DFT results

PET-OMat-S (machine-learned potential) run on cubic Co3CdN [Pm-3m], C-for-N substitution (C_N), 1-in-7 replacement finished: energy of substitution = 0.49 eV
HSE06 hybrid DFT run on Zr2N2S [P-3m1], O substituting for N, 1 in 12 (remark: doubtful: it includes the strain energy of another functional's geometry) finished: energy of substitution = -2.20 eV
HSE06 hybrid DFT run on (11-20)-oriented rhombohedral Mo2AlC surface [R3m], 6.0 Å thick finished: WF = 3.84 eV
DFT (PBEsol) run on cubic TiAuAl [F-43m] finished: average volume per atom = 18.4 Å^3/atom
DFT (PBEsol) run on (001)-oriented tetragonal PtNi2 surface [I4_1/amd], 11.0 Å thick finished: mean distance to the closest neighbouring atom = 2.499 angstrom, slab thickness between the outermost nuclei = 9.034 angstrom, smallest interatomic separation = 2.457 angstrom
r2SCAN meta-GGA run on (010)-oriented orthorhombic HfPdSb surface [Pnma], 10.9 Å thick finished: surface energy γ = 1.16 J m⁻²
PET-MAD-S 1.6 (machine-learned potential) run on trigonal Zr5Si3N [P-31m], neutral Zr monovacancy (V_Zr) (17-fold site), 54-atom cell, μi = μi(pure element) finished: formation energy = 4.33 eV
r2SCAN meta-GGA run on tetragonal SrGa6 [P4/mmm], neutral interstitial H (H_i), Sr-rich limit, 28-atom supercell finished: formation energy = 1.67 eV